Computed values

At the DD-RSH-CAM level, the point defect Ir(In) in InAlP2 [P-4m2] (remark: a charge may not be stable) shows a highest stable charge of 2 e. According to r2SCAN, an O atom (bonded to 4 Zn at 1.97 to 1.98 Å) in amorphous Ga-Zn-O with Ga:Zn = 1:5 (defect-free, quenched sample 7) (remark: such values missed their lab check; a learned potential made the glass) has a quadrupole coupling C_Q of ¹⁷O of -1.79 MHz and a field-gradient asymmetry η of 0.30. At the r2SCAN level, an In atom (bonded to 6 O; 3.62 Å from the defect) at an O vacancy (charge +2; the missing O was bonded to 3 In; nearest metals In at 2.3 Å, In at 2.4 Å, In at 2.8 Å, In at 3.6 Å and In at 3.6 Å) in amorphous In-Ga-Zn-O (In:Ga:Zn = 4:1:1) (remark: not checked against measurements; a learned potential made the glass; includes a lasting rearrangement of the glass; without the cell's charged background, about 0.2 eV higher per unit of positive charge; with the core hole its sign may differ) shows an initial-state In 1s binding-energy shift (relative to its element's mean in the defect-free film) of -0.25 eV and an initial-state In 1s binding-energy shift (relative to the same atom without the defect) of 0.27 eV. At the r2SCAN+rVV10 level, a C atom (in C2H5; bonded to 3 H and C, and to Ta of the surface) of reacted GaEt3 (split into C2H5Ga (on Ta), C2H5 (on Ta), C2H4 (on Ta) and H (on Ta)) on pristine tantalum (110) substrate (coverage 0.81 per nm²) (remark: other products may be lower) shows a shortest bond length C-H of 1.09 Å, a longest bond length C-H of 1.15 Å, a bond length C-C of 1.53 Å, a bond length C-Ta (to the surface) of 2.58 Å and a height above the adsorbate-free surface's top heavy atom of 2.7 Å. According to PBEsol, the band of the symmetric Si-C stretch of CH3 bonded to Si (mixed with the symmetric Si-O stretch of O bonded to two Si; one mode per cell) at the reacting site before the step O-SiMe3* + SiH(NMe2)3 → O-SiH(NMe2)2* + SiMe3(NMe2) (earlier: SiMe3(NMe2) binds at O-H and loses NMe2 as HNMe2) on Q³ α-cristobalite SiO2(101) surface (4.9 SiOH nm⁻²) (1.6 nm² cell) (remark: not checked against measurements; less sure, as it couples to atoms that were held) has an infrared intensity (per cell, field normal to the surface) of 5.6 km/mol. According to r2SCAN with a full core hole, an O atom (neighbours Ga at 1.81 Å (which has 4 O), Zn at 1.85 Å (4 O), Zn at 1.91 Å (4 O)) in amorphous Ga-Zn-O with Ga:Zn = 1:1 (defect-free, quenched sample 8, 1 eV broadening, energy scale calibrated to ZnO's measured peak) (remark: not checked against measurements; a learned potential made the glass) has a peak cross-section of the O K-edge absorption (1st of 3 peaks) of 1.12 Mb, a peak cross-section of the O K-edge absorption (2nd of 3 peaks) of 0.59 Mb and a peak cross-section of the O K-edge absorption (3rd of 3 peaks) of 0.50 Mb. According to harmonic transition-state theory on r2SCAN+rVV10//rev-vdW-DF2, the reaction HCOOH* → HCO* + OH* on Ir(111) precovered with 2.5 Me-amd per nm² (1.61 nm² cell, Me-amd: N,N'-dimethylacetamidinate) (remark: the same calculation in rev-vdW-DF2 missed its lab check on clean surfaces' barriers) has a log10 of the forward rate constant in s⁻¹ (200 °C) of 8.5, a log10 of the forward rate constant in s⁻¹ (300 °C) of 8.8, a log10 of the forward rate constant in s⁻¹ (400 °C) of 9.0 and a log10 of the backward rate constant in s⁻¹ (300 °C, per site at unit coverages) of 9.8. According to rev-vdW-DF2, AlH2I on Al-terminated D0₂₃-ZrAl3(110) has a zero-point energy change on adsorption of 0.05 eV, a net Bader charge on the adsorbate of -1.19 e, a work function change on adsorption (one adsorbate per 1.47 nm²) of 0.28 eV and a highest harmonic wavenumber of the adsorbate of 1252 cm-1. According to DD-PBE0 on HSE06 geometries, a S(P)-S(P) pair in GaP (charge +1, spin 1/2, about C2v symmetry, nucleus: Ga with 2 P at 2.39 to 2.40 Å and 2 S at 2.53 Å, with the most spin) (remark: this charge is never the stable one; the isotropic part lacks core polarization) has an isotropic ⁶⁹Ga hyperfine coupling a of 3320 MHz and an axial ⁶⁹Ga hyperfine coupling b (A∥ = a + 2b) of 31.2 MHz. According to HSE06 on r2SCAN geometries, a Ga atom (bonded to 5 O at 1.86 to 2.01 Å) in amorphous In-Ga oxide (In:Ga = 2:1) (defect-free, quenched sample 4) (remark: such values missed their lab check; a learned potential made the glass) has a quadrupole coupling C_Q of ⁷¹Ga of -16.4 MHz. At the PBEsol on HSE06 geometries level, the point defect Rh(Ga) in GaN (charge -1, spin 3/2, about C3v symmetry, nucleus: Ga with 4 N at 1.95 to 1.97 Å, 5.16 Å from the atom with the most spin) (remark: the isotropic part lacks core polarization) shows an isotropic ⁶⁹Ga hyperfine coupling a of -1.68 MHz and an axial ⁶⁹Ga hyperfine coupling b (A∥ = a + 2b) of 0.23 MHz. According to HSE06, the point defect Co(Y) in YAG (Y3Al5O12) [Ia-3d] (remark: this method missed its lab check on levels) has an emission width at 300 K (electron capture at charge 0) of 0.70 eV. At the RPBE level, Pd/W2N(001) (single adatom, clean surface, tetragonal β-Mo2N structure type) (remark: the same calculation in r2SCAN+rVV10 missed its lab check on metal adatoms; the surface is metastable, as it has a lower form) shows an adsorption energy from the free atom (negative if bound) of -3.702 eV. At the HSE06 level, vanadium (V, which isn't a vacancy) on Si's site in beta-Si3N4 [P63/m] (charge 0, spin 1/2, about Cs symmetry, nucleus: Si with 4 N at 1.72 to 1.73 Å, 3.08 Å from the atom with the most spin) shows a net spin on the atom (in its Voronoi cell) of 0.003 electrons, a net s spin on the atom (in its PAW sphere) of 0.002 electrons and a net p spin on the atom (in its PAW sphere) of 0.003 electrons. According to PBE0-D4//rev-vdW-DF2, solid Fe(C5H4F)2 (C5H4F has SMILES Fc1cc[cH-]c1) (molecular crystal, space group P21/c, 4 formula units per primitive cell) (remark: the same calculation in rev-vdW-DF2 missed its lab check on differences between like compounds; melting and decomposition are ignored; this method overstates metal-organics' vapor pressures, on average over tenfold) has a log10 of the vapor pressure in Pa (0 °C) of 2.0, a log10 of the vapor pressure in Pa (25 °C) of 3.1, a log10 of the vapor pressure in Pa (50 °C) of 4.1, a log10 of the vapor pressure in Pa (100 °C) of 5.6 and a sublimation temperature at a vapor pressure of 1 Torr of 276 K. According to r2SCAN, an added C atom (bonded to 4 W at 1.92 to 2.17 Å; in the electrode's outer plane that the polarization points towards) at C on O's site (in the electrode's outer plane that the polarization points towards) in a stack of W(001)/o-Hf0.5Zr0.5O2/W(001) capacitor with an excess of 6.0 O/nm² (remark: one small model of the interface; the stack has a lower, rebuilt form; atoms move off their sites) has a Bader charge of C (ground state) of -1.45 e. At the r2SCAN level, a Cl(C)-P(Si) pair in 4H-SiC (4H polytype, charge 0, Cs symmetry, local vibrational mode: the 2nd highest of 3, mostly of atoms other than the defect's P, in a phonon gap) shows a share of the mode's kinetic energy (on a C 1.81 Å from the defect's P, the highest in share of 3 such) of 0.39, a share of the mode's kinetic energy (on a C 1.81 Å from the defect's P, the 2nd highest in share of 3 such) of 0.17, a share of the mode's kinetic energy (on a Si 2.48 Å from the defect's P) of 0.09, a share of the mode's kinetic energy (on a Si 2.46 Å from the defect's P) of 0.05, a share of the mode's kinetic energy (on a nearby C, the higher in share of 2 such) of 0.05 and a share of the mode's kinetic energy (on a nearby C, the lower in share of 2 such) of 0.03. According to r2SCAN+rVV10, Hf0.5Zr0.5O2 (polar orthorhombic, Pca2_1) co-doped with Al on 3.12% and Gd on 3.12% of cation sites, with charge-compensating vacancies on 1.56% of the O sublattice (stress-free, one quasi-random Hf15Zr15AlGdO63 cell) (remark: not checked against measurements) has a mean optical permittivity of 4.79. According to PBEsol, the point defect Mg(i) in InAs (charge +2) (remark: the host's gap nearly or wholly closes in this functional) has a stretching force constant between Mg and As (the 4 nearest As) of 2.6 eV/Å² and a stretching force constant between Mg and In (the 6 nearest In) of 1.4 eV/Å². At the r2SCAN level, polar orthorhombic (Pca21) HfO2 with Sr on 3.12% of the cation sites and W on 3.12% of the cation sites (stress-free, one quasi-random Hf30SrWO64 cell, lowest unconstrained path found for polarization reversal in 32 formula units) (remark: not checked against measurements; its saddle is one of uniform reversal) shows a switching barrier of 48.2 meV per formula unit. According to ωB97M-V/SMD//B3LYP-D4 with no outer waters, the water-solvated [Mo(C6H6O7)(OH)2(H2O)] complex (distorted octahedral, triplet, ligand bound by 1 alcohol OH and 2 carboxyl O, protonated at carboxyl O and coordinated alcohol O; ligand, in any protonation state: citrate) has a HOMO energy of -8.802 eV, a LUMO energy (may be a diffuse state) of -0.017 eV, a continuum solvation energy of -242.5 kJ/mol and a dipole moment of 18.96 D. According to r2SCAN, Zr on Ti's site in rutile TiO2 [P42/mnm] (remark: this charge state isn't settled) has a Bader charge of the Zr atom (defect charge +2) of 2.70 e. According to RPBE-D3//r2SCAN+rVV10, Hf(NEtMe)4 adsorbed on fluorinated bixbyite Y2O3(111), with 3.1 bridging F per nm² (coverage 0.52 per nm², intact) (remark: not checked against measurements) has an adsorption energy (negative if bound) of -1.65 eV. At the rev-vdW-DF2 level, the band of the Si-H stretch of SiH bonded to Si (one mode per cell) at the reacting site after the step SiH3* → SiH* + H2(g) (at two bonded surface atoms (Si-SiH3 and Si-H)) on otherwise hydrogen-covered silicon (110) face (1.3 nm² cell) (remark: not checked against measurements; the product may have lower forms) shows an infrared intensity (per cell, field normal to the surface) of 6.8 km/mol. According to DD-RSH-CAM, interstitial Ag in Bi3SbTe6 [R-3m] (an ordered alloy) has a distance from the Ag atom to its nearest neighbour, Te (charge +1) of 2.94 Å. At the RPBE level, a single W adatom on the Fe(100) surface shows a distance to the nearest Fe atom (at the easiest hop's saddle) of 2.18 Å, a height above the clean surface's outermost atom (at the easiest hop's saddle) of 0.99 Å, a Bader charge (at the easiest hop's saddle) of 0.03 e and a magnitude of its Hirshfeld spin moment (at the easiest hop's saddle) of 1.28 μB. At the RPBE//rev-vdW-DF2 level, the reaction AlCl* + H* → Al* + HCl* on Al/Cu-terminated η2-CuAl(001) (axes b < c < a) shows an activation barrier from the separately adsorbed reactants of 1.57 eV. According to RPBE ΔSCF on r2SCAN+rVV10 geometries, a C atom (in C4H12N, which has no bond to the surface; bonded to 2 H and 2 C; one of 2 alike) of reacted BuNH2 (turned into C4H12N (with H from the slab, with no bond to the surface)) on TiN(111) covered by 2/3 ML O + 1/3 ML OH, both on the N sites that continue the bulk lattice (coverage 1.08 per nm²) (remark: not checked against measurements; an idealized termination; other products may be lower; the hole is probably overscreened in this small cell; a charge-transfer final state, so the main line may lie higher) has a core-level C 1s binding-energy shift (relative to C bonded to 2 H and 2 C in gaseous BuNH2, a mean over 2 such atoms, after adding the adsorbate-free surface's work function) of -0.62 eV. According to PBEsol, the band of the umbrella of CH3 bonded to Pt (the higher in wavenumber of 2 such; one mode per cell) at the reacting site after the step Pt(MeCp)Me3 → C9H15Pt* + H* (Pt(MeCp)Me3 dissociates at a C-H bond of the ring's methyl) on pristine Ru(0001) slab (1.0 nm² cell) (remark: not checked against measurements; the product may have lower forms) has an infrared intensity (per cell, field normal to the surface) of 18 km/mol. According to r2SCAN, a Zn atom (bonded to 4 O at 1.91 to 2.01 Å) in amorphous In-Zn-O with In:Zn = 1:3 (defect-free, quenched sample 6) (remark: such values missed their lab check; a learned potential made the glass) has a quadrupole coupling C_Q of ⁶⁷Zn of -19.0 MHz and a field-gradient asymmetry η of 0.25. According to r2SCAN, a N(O)-V(Ga) pair in monoclinic Ga2O3 (on the Ga site with 4 O neighbours at a mean 1.84 Å and the O site with 3 Ga neighbours at a mean 1.87 Å, net spin 1 μB at charge -1 and 0 μB at charge -2, in a metastable form at charge -2) (remark: one charge is never the lowest (negative U); a lower electronic state was found; such values missed their lab check) has a relaxation energy (charge -1, from the geometry of charge -2) of 1.60 eV, a Huang Rhys factor (charge -1, from the geometry of charge -2) of 56, an effective phonon energy (charge -1, along the -1/-2 configuration coordinate) of 25 meV, a relaxation energy (charge -2, from the geometry of charge -1) of 1.39 eV, a Huang Rhys factor (charge -2, from the geometry of charge -1) of 42 and an effective phonon energy (charge -2, along the -1/-2 configuration coordinate) of 28 meV. At the LAK level, monoclinic CoGe [C2/m] (remark: not checked against measurements) shows a Fermi surface area summed over both spins of 25.2 Å⁻², a mean Fermi velocity of 4.93 ×10⁵ m/s and a density of states at the Fermi level of 0.455 states/(eV atom).